Simulation summary

formula, space group, system, method, remark, result
transition state in the aqueous oxidation of the Ge-H bond of GeH(SiH3)2-H (a cluster model of SiGe) by H2O2 with F⁻, -, "3 further explicit waters, etchant at 1 mol/L, its parts already together, one-step oxidation; at this point: Ge-O forms, H-O forms, Ge-H breaks, O-O breaks and H transfer", B3LYP-D4/C-PCM, -, "germanium–hydrogen separation along the bond to the leaving group 1.671 angstrom; imaginary frequency magnitude 844 cm-1; r(Ge–O, forming) 2.930 angstrom; angle between the forming bond and the leaving-group bond 9 °"
rutile germanium(IV) oxide, P4₂/mnm, "Ta_Ge, total spin moment of 0 μB in the +1 charge state and 1 μB in the 0 charge state", HSE06, such values missed their lab check, "E(q = +1, Req of q = 0) − E(q = +1, Req of q = +1) 0.78 eV; Huang–Rhys factor in charge state +1, starting from the geometry of charge state 0 11; effective phonon frequency ħΩ for charge state +1 in the +1/0 configuration coordinate diagram 61 meV; E(q = 0, Req of q = +1) − E(q = 0, Req of q = 0) 0.76 eV; Huang–Rhys factor in charge state 0, starting from the geometry of charge state +1 11; effective phonon frequency ħΩ for charge state 0 in the +1/0 configuration coordinate diagram 59 meV"
single Ag adatom on bare rutile TiO2(110), -, -, r2SCAN+rVV10, this method missed its lab check on metal adatoms; may depend on the cell and k-mesh; depends on the slab's thickness, ΔE_ads from the free atom (negative = exothermic) -1.074 eV
bare β-Si3N4(0001), -, "reaction AlMe2* → AlMe* + Me* (further dissociation; following AlMe3 → AlMe2* + Me*; the grafted Al is bonded to three N and one Si of the surface), lateral cell size 1.50 nm²", RPBE//r2SCAN+rVV10, "not checked against measurements; a ligand had already left the adsorbed group, unlike in the equation; a lower path may exist; the starting fragment isn't quite the equation's", "activation energy 1.23 eV; reverse activation barrier Ea,r 0.84 eV"
overall deposition reaction Ir(CH₂CHCH₂)₃(g) + 3 HCHO(g) → Ir(s) + 3 CH₂CCH₂(g) + 3 CO(g) + 9/2 H₂(g), -, -, optB88-vdW//rev-vdW-DF2, "this method missed its lab check, putting depositions too far uphill", "electronic energy of reaction 4.35 eV; ΔG_rxn (200 °C, each gas at 1 bar) -1.16 eV; ΔG_rxn (300 °C, each gas at 1 bar) -2.09 eV; ΔG_rxn (400 °C, each gas at 1 bar) -3.03 eV"
"vacancy-compensated Mg-doped Pca2₁ ZrO₂, Mg on 6.25% of cation sites and vacancies on 3.12% of O sites", -, "film orientation (111), biaxial strain 0%, one Zr₃₀Mg₂O₆₂ SQS, switching path: uniform, polar ↔ spacer layer swap", r²SCAN, not checked against measurements, "ferroelectric switching barrier 28.6 meV per formula unit; energy of the switched state referenced to the as-built state, dopants staying on the same sites 24.7 meV per formula unit; spontaneous polarisation along c, taken as half the switched charge 41.6 μC cm⁻²"
amorphous HfO₂ with 6.7 OH groups/nm², -, "surface O atom (bonded to H, and to Si of the adsorbate; accepting an H bond from O, donating an H bond to O; 0.8 Å below the adsorbate-free surface's top heavy atom) beside reacted SiH2 (turned into H3OSi (with OH from the slab, on O)), 0.84 nm⁻² coverage", PBEsol ΔSCF on r2SCAN+rVV10 geometries, "its lab check passed, but had no case like this; one small patch, and a learned potential made the glass; other products may be lower", "O 1s binding energy (referenced to the vacuum level of the adsorbate-free surface, calibrated to one measured line) 536.29 eV; binding energy offset of the oxygen 1s photoemission peak from the substrate's own peak 1.78 eV"
polar orthorhombic (Pca21) ZrO2, -, "(011) film at +1% biaxial strain, uniform polarization reversal with the polar and spacer layers swapping roles", r2SCAN+rVV10, -, transition-state volume per cation 34.43 Å^3; calculated energy band gap (at the transition state) 4.7 eV